{"compound": "PtAs2", "space_group": "Pa-3", "measured": "a = 5.94 Å (sperrylite, pyrite type, X-ray diffraction)", "method": "HSE06", "lattice parameter along the a axis [Å]": 5.976}
{"compound": "NbPt3", "space_group": "P21/m", "method": "BLYP", "formation enthalpy [eV/atom]": -0.66}
{"compound": "covellite cupric sulfide", "measured": "formation enthalpy = -53.1 kJ/mol, or -0.275 eV/atom (298 K)", "method": "rVV10", "formation enthalpy [eV/atom]": -0.23}
{"compound": "cadmium thiogallate (CdGa2S4)", "method": "rVV10", "formation enthalpy [eV/atom]": -0.72}
{"compound": "Lu5In3", "space_group": "P63/mcm", "method": "r2SCAN", "lattice parameter along the a axis [Å]": 8.846, "c [Å]": 6.387}
{"compound": "rock-salt rubidium fluoride", "measured": "zone-centre TO phonon = 156 cm⁻¹ (infrared reflectivity oscillator fit)", "method": "vdW-DF-cx", "ωTO(Γ) [cm-1]": 150}
{"compound": "KIn(TeO3)2", "space_group": "Pnma", "method": "HSE06+D3", "theoretical E_gap [eV]": 3.96}
{"compound": "Pd2ZrSn", "space_group": "Fm-3m", "method": "BLYP", "formation enthalpy [eV/atom]": -0.61}
{"compound": "C14 Laves phase TaFe2", "method": "revPBE", "net spin moment [Bohr magnetons per atom]": 0.31}
{"compound": "tetragonal CsPb2Br5", "method": "r2SCAN+D3", "G (polycrystalline average) [GPa]": 10.5, "isotropic Young's modulus [GPa]": 26.1, "isotropic Poisson ratio ν": 0.248, "stiffness matrix element C11 [GPa]": 36.4, "stiffness matrix element C12 [GPa]": 21.5, "stiffness matrix element C13 [GPa]": 9.2}
{"compound": "β′-CuZn", "measured": "formation enthalpy = -23.45 kJ/mol (β′, 298 K)", "method": "HSE06", "formation enthalpy [eV/atom]": -0.12}
{"compound": "Na2In2GeSe6", "space_group": "Cc", "method": "r2SCAN+rVV10", "formation enthalpy [eV/atom]": -0.82}